Task: estimate the DFT-r2SCAN result for CuZnSi2O6 (space group C2/c).
Answer: energy of formation -2.2 eV per atom

Task: estimate the DFT-r2SCAN result for monoclinic Sr₂Ag₆ZnIn (space group C2/m).
Answer: energy of formation -0.2 eV per atom

Task: estimate the DFT-r2SCAN result for monoclinic PdAu₄Zn (space group C2/m).
Answer: energy of formation -0.2 eV per atom

Q: What does DFT-r2SCAN give for TmZrSb (space group I4/mmm)?
A: The energy of formation is -0.9 eV per atom.

Task: estimate the DFT-r2SCAN result for Ba8Ni3Si43 (space group R32).
Answer: energy of formation -0.2 eV per atom

Q: What does DFT-r2SCAN give for orthorhombic NbFeIr (space group Imma)?
A: The energy of formation is -0.3 eV per atom.

Task: estimate the r2SCAN+rVV10 result for LiTl2SbSe4 (space group I-4).
Answer: energy of formation -0.5 eV per atom

Task: estimate the DFT-r2SCAN result for monoclinic K₄AuBi (space group C2/c).
Answer: energy of formation -0.4 eV per atom

Task: estimate the r2SCAN+rVV10 result for orthorhombic K₂CuVSe₄ (space group Fddd).
Answer: energy of formation -1.0 eV per atom

Task: estimate the r2SCAN+rVV10 result for monoclinic K₈At₃Br₄ (space group C2/m).
Answer: energy of formation -1.6 eV per atom

Task: estimate the DFT-r2SCAN result for tetragonal Ce₂BiON (space group I4̄m2).
Answer: energy of formation -2.2 eV per atom

Task: estimate the DFT-r2SCAN result for hexagonal CaPdCu₄ (space group P6̄m2).
Answer: energy of formation -0.2 eV per atom